Calculated properties

tetragonal sodium carbide (NaC) (I4₁/acd) was studied in HSE06@PBE, where its computed band gap equals 4.60 eV.

The N_O defect (site 2 of 3) in orthorhombic MgZn₂O₃ (Cmc2₁) (with 16.7% nitrogen) was studied in hybrid DFT (HSE06), where its computed electronic gap between occupied and empty levels equals 0.000 eV.

The (110) surface of zinc-blende AlP (F-43m) (5.8 Å film) was studied in DFT-PBE, where its specific surface energy equals 0.95 J/m2.

Within DFT-PBEsol, tetragonal Mn₂CoNiAl₂Si₂ (P4̄m2) is found to have a mean density of states in a window of roughly ±0.4 eV centred on EF of 0.473 states/eV per atom.

The Cu_Pd defect in pyrite-type palladium diselenide (with 25% copper) was studied in DFT (LDA), where its a equals 6.075 angstrom, its avg. dopant–NN distance (6 neighbors) equals 2.514 angstrom and its ΔV/V (per-atom volumes) equals -1.413 %.

The (101) facet of tetragonal PdPb₂ (I4/mcm) (11.3-Å-thick slab) was studied in DFT-PBE, where its average nearest-neighbor distance equals 2.895 angstrom, its film thickness (nucleus to nucleus) equals 9.690 angstrom and its shortest interatomic distance d_min equals 2.785 angstrom.

Experiment gives CdSe (wurtzite, P63mc) an ionisation energy of 6.62 eV ((110) face, photothreshold). The (110) facet of zinc-blende cadmium selenide (8.6-Å-thick slab) was studied in DFT-PBEsol, where its valence band maximum below the vacuum level equals 5.70 eV.

Within DFT-PBEsol, the (100) facet of orthorhombic ordered In₀.₂Al₀.₈P₀.₆As₀.₄ (Imm2) (4.0-Å-thick slab) is found to have a valence band maximum below the vacuum level of 5.56 eV.